{"compound": "AuCu₂In₄", "system": "thin film exposing the (100) face, thickness t ≈ 11 Å (ordered-cell indices), Cd substitution at the outermost In sites", "method": "DFT (PBEsol)", "work function [eV]": 4.06}
{"compound": "Ga₂Te₄S", "space_group": "C2/m", "method": "HSE06+D3(BJ)", "remark": "doubtful: it includes the strain energy of another functional's geometry", "energy of mixing from Ga2Te5 and Ga2S5 in the C2/m structure [meV/atom]": 127.3}
{"compound": "thortveitite-type indium digermanate", "space_group": "C2/m", "system": "Co at the Ge position (Co_Ge), substituted fraction x = 1/8", "method": "TM", "net spin moment of the cell [μB]": 4.999, "largest spin moment on one atom [μB]": 3.093}
{"compound": "SrCu₇O₁₂", "space_group": "Im-3", "system": "Ni at the Cu position (Ni_Cu) (4-fold site), substituted fraction x = 1/14", "method": "PBEsol+DMFT", "largest lasting moment of a d shell in the paramagnet [μB]": 1.161, "largest instantaneous moment of a d shell [μB]": 1.536}
{"compound": "ZrNi₂In₅", "space_group": "I4/mmm", "method": "SevenNet-l3i5 (machine-learned potential)", "lowest optical phonon at the zone centre (negative if imaginary) [cm⁻¹]": 16.43}
{"compound": "Zr₁₂Si₄O₃₁F", "space_group": "Cm", "method": "HSE03", "calculated widest gap near the Fermi level [eV]": 4.688, "calculated gap between filled and empty levels [eV]": 0.522, "largest spin moment on one atom [μB]": 0.439}
{"compound": "Ba2CaMg3", "space_group": "P4/mmm", "system": "Zr substituting for Ca, 11.1% Zr", "method": "TASK", "density of states within about 0.4 eV of the Fermi level [states/eV per atom]": 0.828}
{"compound": "Zr₅TaN₆", "space_group": "Pm", "system": "S at the N position (S_N) (next to 1 Ta and 5 Zr), substituted fraction x = 1/12", "method": "WC", "remark": "doubtful: it includes the strain energy of another functional's geometry", "substitution energy [eV]": 2.72}
{"compound": "ordered BiSbSe₁.₅Te₁.₅", "system": "neutral Sb on the Te site (Sb_Te) (3-fold site) in a sheet, pure-element reservoirs, 20-atom supercell", "method": "LAK", "remark": "doubtful: it includes the strain energy of another functional's geometry", "formation energy [eV]": 0.65}
{"compound": "Sb₂AsS₂", "space_group": "C2/m", "system": "Al at the S position (Al_S) (3-fold site), 5% Al-doped", "method": "BEEF-vdW", "density of states within about 0.4 eV of the Fermi level [states/eV per atom]": 0.143}
{"compound": "(110) B2 uranium monoantimonide surface", "system": "15.6 Å thick film", "method": "DFT (LDA)", "magnetic moment [μB/atom]": 1.33}
{"compound": "(10-10) BaPdO₃ surface", "space_group": "P6₃mc", "system": "14.7 Å thick film", "method": "DFT (PBEsol)", "calculated smallest direct gap [eV]": 1.634}